Task: estimate the GGA-PBEsol result for Bi3Sb2Te5 [R-3m] (at 6 GPa).
Answer: volume change -10.69 %

Q: What does GGA-PBEsol give for rhombohedral Ag₃Cu₂NiSn₂ [#160] (pressurized to 12 GPa)?
A: The volume change is -8.014 %.

Q: What does GGA-PBE give for trigonal Hf₃Zr₃Al₆C₁₀ [#156] (pressurized to 10 GPa)?
A: The volume change is -4.473 %.

Task: estimate the r2SCAN meta-GGA result for tetragonal MgTiO₃ [#99] (pressurized to 5 GPa).
Answer: volume change -5.991 %

Q: What does GGA-PBEsol give for Na2Li2OSe [R3m] (at 6 GPa)?
A: The volume change is -11.93 %.

Task: estimate the GGA-PBE result for hexagonal CdS [#186] (pressurized to 1 GPa).
Answer: volume change -1.801 %

Q: What does GGA-PBEsol give for tetragonal Ta₂O₅ [#139] (pressurized to 7.5 GPa)?
A: The volume change is -4.704 %.

Q: What does GGA-PBE give for tetragonal SrHfCu₂Sb₄ [#99] (pressurized to 2 GPa)?
A: The volume change is -3.167 %.

Q: What does GGA-PBE give for trigonal LaLuO₃ [#156] (pressurized to 4 GPa)?
A: The volume change is -3.122 %.

Q: What does rev-vdW-DF2 give for rhombohedral Si₂CSn [#160] (pressurized to 8 GPa)?
A: The volume change is -9.217 %.

Task: estimate the GGA-PBE result for tetragonal Sr₂ZrTiO₆ [#123] (pressurized to 1.5 GPa).
Answer: volume change -0.914 %

Task: estimate the PBE+D3(BJ) result for hexagonal B₂NP [#187] (pressurized to 4.5 GPa).
Answer: volume change -9.836 %